Calculated properties

r2SCAN+rVV10//rev-vdW-DF2 run on surface reaction AlCl3* + ScI3* ⟶ AlCl3I* + ScI2* on the Al/Sc-terminated Al3Sc(111) slab (remark: the same calculation in rev-vdW-DF2 missed its lab check; only an estimate, as no saddle converged; further bonds break past the saddle; the top lies below the separated reactants or products) finished: activation barrier from the separately adsorbed reactants = 0.98 eV
rev-vdW-DF2 run on reaction Me-amd* + HI* → HMe-amd* + I* on Ir(111), HMe-amd: N,N'-dimethylacetamidine, Me-amd: N,N'-dimethylacetamidinate (remark: this method missed its lab check) finished: activation barrier from the separately adsorbed reactants = 0.23 eV